Computed values

Calculations on Mg4SbPN6 (#8) with optPBE-vdW yield a hole mass (harmonic mean over directions) of 1.471 m_e.
Calculations on Al2GaN2P (#8) with MS1 yield a density of states within about 0.4 eV of the Fermi level of 0.063 states/eV per atom.
With PBEsol, we obtain for Ti2PdNi3Al2 (P-4m2) (remark: without LO-TO splitting) a highest zone-center phonon of 342 cm⁻¹.
With r2SCAN, we obtain for AlBP2 (#31) (uniaxial strain ∥ [100]: +1.5%) a longest distance from B to its first shell of neighbours of 2.103 Å and a mean transverse strain of -0.196 %.
With vdW-DF-cx, we obtain for Ta2ZrC (#65) (remark: without LO-TO splitting) a highest zone-center phonon of 752 cm⁻¹.
Calculations on SnPb3Se3Te (#160) (biaxial ε∥ = -3%, (0001) plane) with PET-OMat-S (machine-learned potential) (remark: doubtful: the cell's symmetry or starting geometry may have kept it from a lower structure; without LO-TO splitting) yield a highest zone-center phonon of 156 cm⁻¹.
With PBEsol, we obtain for lithium indium sulfide (LiInS2) (#140) a hole mass (harmonic mean over directions) of 0.689 m_e.
With HSE06, we obtain for MoHf2S6 (R-3) (remark: doubtful: it includes the strain energy of another functional's geometry) a formation energy of -1.29 eV per atom.
Calculations on SnLiCsF6 (#149) with SevenNet-0 (machine-learned potential) yield a bulk modulus of 22 GPa.
Calculations on CuCd2MgO4 (#160) with PET-OMat-S (machine-learned potential) yield a shear modulus (Hill average) of 20.44 GPa, a Young's modulus (Hill average) of 57.39 GPa, an elastic constant C11 of 133.8 GPa, an elastic constant C12 of 79.87 GPa, an elastic constant C13 of 76.46 GPa and an elastic constant C33 of 164.2 GPa.
Calculations on aluminium oxide (Al2O3) (#36) (biaxial ε∥ = +3%, (001) plane) with r2SCAN yield a calculated band gap of 4.72 eV. Experimentally, unstrained Al2O3 (α, R-3c) has a band gap of 8.8 eV (direct).
Calculations on AgPtHf4 (#123) with PBEsol yield a bulk modulus of 142 GPa.